Computed values

At the r2SCAN+U level, HfO2 (P-31m) shows a crystal density of 9.44 g/cm³. As measured, HfO2 (phase not stated) has a density of 10.108 g/cm³ (X-ray diffraction).

At the r2SCAN+rVV10 level, La$_4$NiSb$_5$ (Pmm2) shows a crystal density of 6.62 g/cm³, a ΔE vs. competing phases of 34 meV per atom, a cohesive energy of the solid of 4.82 eV per atom and an electronic DOS g(E$_F$) of 0.29 per eV per atom.

According to DFT (r2SCAN), CaZrSe3 (P21/m) has a crystal density of 4.54 g/cm³, a ΔE vs. competing phases of 25 meV per atom and a cohesive energy of the solid of 4.92 eV per atom.

At the DFT (r2SCAN) level, WMn$_2$B$_2$ (Amm2) shows a crystal density of 10.32 g/cm³, a ΔE vs. competing phases of 78 meV per atom, a cohesive energy of the solid of 5.69 eV per atom and an electronic DOS g(E$_F$) of 0.36 per eV per atom.

According to r2SCAN+rVV10, Bi$_2$CuInO$_6$ (P1) has a crystal density of 8.63 g/cm³ and a cohesive energy of the solid of 4.16 eV per atom.

According to DFT (r2SCAN), SrBi$_2$NiSe$_5$ (P2$_1$/m) has a crystal density of 6.25 g/cm³, a ΔE vs. competing phases of 51 meV per atom, a cohesive energy of the solid of 3.42 eV per atom and an electronic DOS g(E$_F$) of 0.15 per eV per atom.

According to r2SCAN+U+rVV10, BiV3O6 (P63/mcm) has a crystal density of 6.53 g/cm³ and a ΔE vs. competing phases of 218 meV per atom.

According to r2SCAN+rVV10, ZnAlPO (P1) has a crystal density of 3.77 g/cm³ and a ΔE vs. competing phases of 97 meV per atom.